Calculations on a free-standing cubic (P-43m) ZrO<sub>2</sub>(111) slab with 5 cation layers (2 H<sub>2</sub>O(ads) per side per cell, cell area 45 Å²) with LDA on r2SCAN+rVV10 geometries (remark: not checked against measurements) yield a ΔE<sub>bulk</sub> of the parent phase relative to the m-phase (P21/c) of 65.1 meV per cation. With r2SCAN on r2SCAN+rVV10 geometries, we obtain for a free-standing slab model of the (101) surface of polar orthorhombic Pmn2_1 HfO<sub>2</sub> containing 4 cation layers (indexing cell: 3.4 × 5.1 × 3.8 Å, surfaces: bare, face naming: by as-cut polarization) (remark: not checked against measurements) a ΔE<sub>bulk</sub> of the parent phase relative to the m-phase (P21/c) of 125.0 meV per cation.